Simulation summary

We ran GGA-PBEsol on Au1 Ta5(100) (space group #65) (5.1 Å thin film) and found that its workfunction is 4.09 eV.

When P incorporated on the S sublattice (site 1 of 2) in a sheet of Mo2 S2 Se1 Te1 (substitution level 1/12) is calculated with r²SCAN (remark: doubtful), the workfunction is 5.21 eV.

When Ag2 Al1(100) (space group #129) (5.7 Å thin film) is calculated with GGA-PBEsol (remark: doubtful), the workfunction is 4.47 eV.

When the (010) surface of Zr2CoGa (space group P21/m) (7.5 Å film) is calculated with GGA-PBEsol, the workfunction is 3.94 eV.

When Ge1 Ru5 Si4(110) (space group #123) (8.3 Å thin film) is calculated with N12, the workfunction is 4.61 eV.

We ran rev-vdW-DF2 on Ga1 Ru1 Sc1 Zr1(110) (space group #99) (4.6 Å thin film) and found that its workfunction is 4.07 eV.

When a thin film exposing the (100) face of C1 N2 Sc6 (≈14-Å-thick layer, indices in the ordered crystal's lattice basis) is calculated with GGA-PBEsol, the workfunction is 2.83 eV.

When the (110) surface of Y2IrIn (space group P4/mmm) (9.7 Å film) is calculated with BEEF-vdW, the workfunction is 3.59 eV.

We ran GGA-PBEsol on a thin film exposing the (100) face of Mg1 Sc1 Zr1 (thickness ≈ 8 Å, Li substituted for the outermost Mg) and found that its workfunction is 3.17 eV.

When Fe1 Pd3(11-20) (space group #166) (8.2 Å thin film) is calculated with r²SCAN, the workfunction is 4.52 eV.

When the (110) surface of Rh2NiSn (space group Fm-3m) (8.6 Å film) is calculated with r²SCAN (remark: doubtful), the workfunction is 4.55 eV.

When a thin film exposing the (100) face of Ca1 Ga1 Si1 Zn2 (≈8-Å-thick layer, indices in the ordered crystal's lattice basis) is calculated with GGA-PBEsol, the workfunction is 4.02 eV.

We ran GGA-PBEsol on Ca1 In1 Pt2(10-10) (space group #194) (11.8 Å thin film) and found that its workfunction is 3.82 eV.

We ran GGA-PBEsol on the (100) surface of LaIrGe2Si (space group I4mm) (4.4 Å film) and found that its workfunction is 4.26 eV.

We ran GGA-PBEsol on Ni8 Ta5(10-11) (space group #166) (4.1 Å thin film) and found that its workfunction is 4.71 eV.

When Al1 Au1 Ca1(100) (space group #129) (10.7 Å thin film) is calculated with r²SCAN, the workfunction is 3.69 eV.

We ran r2SCAN+rVV10 on Ba1 Ir1 Ni1 Si2(100) (space group #119) (4.0 Å thin film) and found that its workfunction is 4.33 eV.

We ran r²SCAN on the (110) surface of Ir5InAl4 (space group P4/mmm) (8.4 Å film) and found that its workfunction is 5.02 eV.

When Ni1 Rh1 V1 Zn1(110) (space group #99) (7.7 Å thin film) is calculated with SCAN+rVV10, the workfunction is 4.96 eV.

We ran GGA-PBEsol on the (001) surface of HfCrP (space group Pnma) (3.7 Å film) and found that its workfunction is 3.99 eV.

We ran WC on Ca3 Ga3 Ge2 Pd1(10-10) (space group #189) (17.9 Å thin film) and found that its workfunction is 3.05 eV.

When Al1 Ni2 P1(001) (space group #14) (7.8 Å thin film) is calculated with DFT-LDA, the workfunction is 4.71 eV.

We ran rMS-RPBEl on the (101) surface of Ni3AuZn2 (space group P4/mmm) (8.0 Å film) and found that its workfunction is 4.17 eV.

We ran HSE on the (100) surface of CaMg5Ga2 (space group Immm) (10.1 Å film) and found that its workfunction is 3.42 eV.